Computed values

BeHg2S3 (Imm2) | GGA-PBEsol | frequency of the lowest Γ-point optical mode (negative values denote imaginary frequencies) 26.83 cm^-1 | direction-averaged lattice contribution to the thermal conductivity at 300 K 2.024 W/mK | mean phonon thermal conductivity κ_ph at 300 K, excluding phonon-isotope scattering 2.034 W/mK
Co2TaSi3 (P-4m2) | GGA-PBEsol | computed band gap E_g 0.0 eV
Sb3AlN3As (#6) | GGA-PBEsol | mean atomic volume 18 Å³ per atom
In5P2As3 (#8), at p = 6 GPa | GFN1-xTB (tight binding) | mean atomic volume 25 Å³ per atom
KCdYF6 (#149) | HSE | computed band gap E_g 7.2 eV
CaTe (#194), +1.5% uniaxial strain parallel to [1-100] | HSE | computed smallest direct gap 2.889 eV
NaCdIrH6 (F-43m), at 5 GPa | r²SCAN | frequency of the lowest Γ-point optical mode (negative values denote imaginary frequencies) 91.19 cm^-1
Nb2AlC (Cm) | r2SCAN+SOC | density of states within about 0.4 eV of the Fermi energy 0.333 states/eV per atom